r2SCAN+rVV10 predicts that a free-standing ZrO₂ slab (parent phase: polar orthorhombic Pca21, orientation: (011), cation layers: 8) (P ∥ c, F⁻(ads) on the P+ face and H⁺(ads) on the P− face, 1 of each per 38 Å² cell) (remark: not checked against measurements) has a ⟨dM–O⟩ for μ_2-O at the negative polar surface of 2.07 Å, an average net Bader charge of O with 2 cation neighbors at the P− surface of -1.31 e, a ⟨dM–O⟩ for μ_3-O at the negative polar surface of 2.13 Å, an average net Bader charge of O with 3 cation neighbors at the P− surface of -1.32 e, a ⟨d(M–OH)⟩ for μ_2-OH on the P− face of 2.22 Å and an average net Bader charge of 2-fold cation-coordinated OH at the negative polar surface of -0.72 e.

PBEsol predicts that SrTiO₃ (perovskite, 8 f.u. cell, 2 La in place of Sr, 2 Ga in place of Ti) (a single stress-free quasirandom cell with Cm symmetry, pseudocubic lattice constants a ≤ b ≤ c) (remark: not checked against measurements; functionals disagree on whether it's polar; omits the quantum motion that keeps real SrTiO3 non-polar; includes local shifts around the defects) has a mean Ti polar displacement ⟨ua⟩ of 0.016 Å, an average b-axis polar displacement of titanium atoms of 0.013 Å and a mean polar off-centring of titanium along the c axis of 0.013 Å.